Simulation summary

1. orthorhombic titanium gallium carbide Ti$_3$GaC (Cmmm): r²SCAN plasma frequency 2.06 eV, rms Fermi velocity 2.09 ×10⁵ m/s, resistivity times mean free path 26.1 ×10⁻¹⁶ Ω m², lowest plasma frequency 1.88 eV, highest plasma frequency 2.33 eV, resistivity times mean free path along best axis 21.5 ×10⁻¹⁶ Ω m²